{"compound": "monoclinic hafnium oxide", "space_group": "P2₁/c, #14", "system": "indium substitutional on hafnium paired with a fluorine substitutional on oxygen, on the O site with 3 Hf neighbours at a mean 2.08 Å, net spin 1 μB at charge -1 and 0 μB at charge -2", "method": "DD-r²SCAN", "remark": "one charge is never the lowest (negative U); it has rearranged away from the named sites; one vibration describes it poorly; from an extrapolated curve; such barriers missed their lab check, and real ones can be far lower", "ΔEb for electron capture, q = -1 (classical, from potential energy curves along the configuration coordinate) [eV]": 0.09, "Marcus barrier for electron capture in charge state -1 [eV]": 0.04}
{"compound": "hexagonal gallium nitride", "system": "gallium vacancy paired with a calcium substitutional on gallium, net spin 1 μB at charge +1 and 0 μB at charge 0", "method": "HISS", "remark": "the same atoms are lower as another defect; from an extrapolated curve; such barriers missed their lab check, and real ones can be far lower", "hole capture barrier Eb (classical, CCD, initial charge state q = 0) [eV]": 0.15}